Computed values

a-InGaZnO₄ (cooling rate 270 K/ps), O atom (bonded to 1 In, 1 Ga and 2 Zn; to 1 In, 1 Ga and 1 Zn without the defect; 3.56 Å from the defect) at interstitial H (charge +1; as a hydroxyl; nearest metals Ga at 2.3 Å, Zn at 2.5 Å, Zn at 2.6 Å, Ga at 2.6 Å and Zn at 2.8 Å) by r2SCAN (remark: not checked against measurements; a learned potential made the glass; includes a lasting rearrangement of the glass; without the cell's charged background, about 0.2 eV higher per unit of positive charge; with the core hole its sign may differ) -> initial-state O 1s core-level binding energy shift relative to the O average in the defect-free film 0.05 eV, O 1s BE shift (initial state only, same atom, defective minus pristine) 0.67 eV